Within HSE06@PBE, SnGeN2(010) surface [Ima2, orthorhombic] (d_slab = 3.8 Å) is found to have a calculated min. direct gap of 1.972 eV.
zinc-blende SnSi was studied in PET-OMat-S (machine-learned potential), where its polycrystalline shear modulus in the Voigt-Reuss-Hill approximation equals 36.19 GPa, its Young's modulus (Voigt–Reuss–Hill average) equals 88.17 GPa, its mixing enthalpy (reference states: Si and Sn, both in space group Fd-3m) equals 150.9 meV per atom, its ν_H equals 0.218, its polycrystalline longitudinal elastic wave velocity v_l equals 4.801 km/s and its v_t (polycrystal) equals 2.883 km/s.
Ti2GaSeS2 [C2, monoclinic] was studied in MACE-MPA-0 (machine-learned potential), where its average volume per atom equals 16.8 Å³/atom.
HfPbSi4N8 [R3m, rhombohedral] was studied in GGA-PBEsol, where its calculated density equals 6.881 g/cc, its mean nearest-neighbor separation equals 1.877 Å, its lattice constant a equals 5.733 Å, its lattice constant c equals 15.52 Å, its average nearest-neighbor distance around Hf (CN = 4) equals 2.044 Å and its average nearest-neighbor distance around Pb (CN = 4) equals 2.208 Å.
Within GGA-PBEsol, SrCaF4 [P4/mmm, tetragonal] is found to have a lattice constant a of 3.946 Å and a lattice constant c of 5.617 Å.
Experimentally, ZnSe (P63mc) has a band gap of 2.8 eV (wurtzite, 300 K, direct). Within HSE06, 2H-ZnSe is found to have a calculated VBM–CBM gap of 2.34 eV.
Ru2GeSi [P21, monoclinic] was studied in LDA (remark: doubtful: it includes the strain energy of another functional's geometry), where its formation energy equals -0.45 eV atom⁻¹.
Germanium substituting for phosphorus in ZnSnP2 [P-4m2, tetragonal] (substituted fraction x = 1/16) was studied in GGA-PBE, where its lattice constant a equals 4.051 Å, its lattice constant c equals 5.698 Å, its average bond length at the dopant site (4 nearest neighbors) equals 2.542 Å and its atomic volume change ΔΩ/Ω_0 equals 0.768 %.
Within rVV10, a sheet of MnFeSSe [Pmm2, orthorhombic] (2 ML) (remark: doubtful: the cells may be in different spin or electronic states, so their differences needn't come from the stated change) is found to have a mean nearest-neighbor separation of 2.323 Å, a height difference Δz between the highest and lowest atoms of 8.241 Å and a mean spacing of neighbouring layers of 5.437 Å.
Within GGA-PBEsol, the (100) surface of RuO2 [P42/mnm] (11.2 Å film) is found to have a surface energy γ of 1.65 J m⁻².
Within PBE+D3(BJ), W2MoPtTe8 [Pm, monoclinic] is found to have a formation energy of -0.12 eV atom⁻¹.
CuSnO2 [P4mm, tetragonal] was studied in GGA-PBEsol (remark: doubtful: it includes the strain energy of another functional's geometry), where its formation energy equals -0.84 eV atom⁻¹.